First-principles data

TiIn [P4/mmm] | PBEsol | volume: 18.4 Å³/atom
Ba4Mg2PtAuSn4 [Imm2, no. 44] | r²SCAN | density: 6.084 g/cm³ | mean distance to the nearest neighbour: 3.006 Å | lattice constant a: 4.822 Å | lattice constant b: 20.11 Å | lattice constant c: 8.244 Å | mean distance from the Pt site to its 3 nearest neighbours: 2.689 Å
Nb4B2SnAs [P-6m2, no. 187] | WC | energy of formation: -0.63 eV/atom
tungsten trioxide [P4/nmm, no. 129] | vdW-DF3-opt1 (remark: without LO-TO splitting) | top optical phonon: 1037 cm-1
Ta3Mo5 [Cmmm] | r2SCAN+SOC | volume: 16.4 Å³/atom
ordered Mg0.25Cd0.5Zn0.25S [Pmm2, no. 25] | PET-MAD-S 1.6+D3(BJ) (machine-learned potential) | shear modulus (Hill average): 20.27 GPa | Young's modulus (Hill average): 55.11 GPa | Poisson's ratio (Hill average): 0.359 | longitudinal speed of sound in a polycrystal: 4.783 km/s | transverse speed of sound in a polycrystal: 2.240 km/s | elastic Debye temperature: 265.0 K
ScY3Ga2N6 [P3m1, no. 156] | PBEsol (remark: doubtful) | hole mass (harmonic mean over directions): 2.511 m_e
AgGaGeSe4 [I-4, no. 82] | WC | elastic Debye temperature: 212.9 K
Ta2Nb2Pt [Cm, no. 8], +1.2% [010] uniaxial strain | r²SCAN | longest distance from Pt to its first shell of neighbours: 3.441 Å | mean transverse strain: -0.427 %
ordered W0.5Mo0.5Ru2Ir [Amm2, no. 38] | MS-PBEl | density of states within about 0.2 eV of the Fermi level: 0.600 states/eV per atom
TlPbGaH6 [P3m1, no. 156] | r²SCAN | mean electron mass: 0.48 m_e
NbPd2Al [P4/mmm, no. 123] | HSE06 | energy of formation: -0.73 eV/atom
Na3Ag3Sb2 [R-3m, no. 166] | vdW-DF2 | volume: 28.4 Å³/atom
B2AsSb [P-4m2, no. 115] | r²SCAN | lowest optical phonon at the zone centre (negative if imaginary): 161.2 cm⁻¹ | mean lattice thermal conductivity at 300 K: 296.8 W/(m K) | lattice thermal conductivity across the c axis at 300 K: 339.8 W/(m K) | lattice thermal conductivity along the c axis at 300 K: 210.9 W/(m K) | mean lattice thermal conductivity at 300 K with a single isotope of each element: 405.4 W/(m K)
Ca4CdTe5 [I4/mmm, no. 139] | HSE06 | computed smallest direct gap: 1.465 eV
CdHgS2 [P-4m2], at 2 GPa | optB88-vdW | volume: 25.6 Å³/atom
Sc4NO3 [Pm-3m] | r²SCAN | density of states within about 0.2 eV of the Fermi level: 0.318 states/eV per atom
Mg2ZnCd3Se3Te3 [Cm, no. 8] | HSE06 (remark: without LO-TO splitting) | top optical phonon: 243 cm-1
Na2CdSnTe4 [I-4] | r2SCAN+rVV10 | volume: 37.1 Å³/atom
ordered In0.375Ga0.625P0.25As0.75 [R3m, no. 160] | MACE-MPA-0+D3(BJ) (machine-learned potential) | energy of formation: -0.24 eV/atom
CdZn3Se2Te2 [Cm] | MS0 | computed smallest direct gap: 0.915 eV
ordered ZnSe0.6S0.2Te0.2 [Cm, no. 8] | PBEsol | hole mass (harmonic mean over directions): 0.416 m_e | shear modulus (Hill average): 28.72 GPa | Young's modulus (Hill average): 74.88 GPa | highest zone-centre vibration of the computed cell: 307.5 cm⁻¹ | energy of mixing from Zn5Se4Te and Zn5S4Te in the Imm2 structure: 2.963 meV/atom | Poisson's ratio (Hill average): 0.304
MgVO2 [C2/m, no. 12] | LC-ωPBE | volume: 9.6 Å³/atom
Y2LuAlO6 [R-3, no. 148] | r²SCAN | volume: 12.1 Å³/atom
Au3GaBi2 [I4/mmm, no. 139] | r²SCAN | density: 12.55 g/cm³ | mean distance to the nearest neighbour: 2.715 Å | lattice constant a: 4.108 Å | lattice constant c: 16.92 Å | mean distance from the Ga site to its 6 nearest neighbours: 2.789 Å
zincblende gallium antimonide, at p = 3 GPa | PET-OMat-S (machine-learned potential) | volume: 28.3 Å³/atom
AlB3N4 [Pm, no. 6], under uniaxial strain of -1.5% in the [001] direction, other dimensions fixed | TASK | computed smallest direct gap: 5.060 eV
Hf3CN2 [Immm, no. 71], cell parameters taken from Ti3CN2 | r²SCAN | density of states within about 0.2 eV of the Fermi level: 0.208 states/eV per atom | Drude plasma energy (mean over directions): 8.365 eV | resistivity times mean free path, ρλ (mean over directions): 8.006 10⁻¹⁶ Ω m²
ordered Sc0.25In0.25Al0.5N [P-4m2, no. 115] | r²SCAN | hole mass (harmonic mean over directions): 1.012 m_e
ordered In0.8Ga0.2P0.4Sb0.6 [R3m, no. 160] | r²SCAN | lowest optical phonon at the zone centre (negative if imaginary): 28.42 cm⁻¹
Mg2PtSn [P4/mmm, no. 123] | r²SCAN (remark: doubtful) | mean Fermi velocity: 8.359 10⁵ m/s
Pt4AgTiCu4 [Pmmm], at 5 GPa | PET-OMat-S (machine-learned potential) | volume: 14.0 Å³/atom